1144-type CsSrFe4As4: theory against experiment

### Band gap
| source | value | notes |
|---|---|---|
| expt. | 0 eV | 1144, a metal, no gap |
| r2SCAN+rVV10 | 0.00 eV | calculated |
| hybrid DFT (HSE06) | 0.00 eV | calculated |
| DFT (r2SCAN) | 0.00 eV | calculated |